Simulation summary

a-Al2O3 with an OH site density of 7.2 sites/nm², reaction O-H* + MoCl5 → O-MoCl4* + HCl at a full inhibitor layer of 1,2,4-triazole (bound by triazole + OH* → C2H2N3* + H2O; 2.7 per nm²), 1.11 nm² surface unit cell, gas-phase pressure of 10 Pa by transition-state theory on optB88-vdW//r2SCAN+rVV10 (remark: not checked against measurements; one patch of a glass that a learned potential made; the slab has a lower form; with estimated vibrations) => Arrhenius activation energy referenced to the adsorbed state at 400 °C 1.26 eV, log10 of the forward rate constant from the adsorbed state (s⁻¹) at 400 °C 3.8, log10 of the back-reaction rate constant in s⁻¹ at 400 °C 8.6, log10 of the reaction probability per impingement at T = 400 °C -1.0